Q: What does r2SCAN+D3(BJ) give for the neutral point defect V_Cu in a sheet of Cu₂MoCl₆ (36-atom host supercell)?
A: The total magnetization of the cell is 7 μB and the largest local spin magnetic moment μ_spin is 1.918 μB.

Task: estimate the DFT (r2SCAN) result for Co substituting for Si (next to 4 Si) in GeSi2 (Pmna) (1 in 16) (remark: doubtful).
Answer: total magnetization of the cell 0.110 μB and largest local spin magnetic moment μ_spin 0.117 μB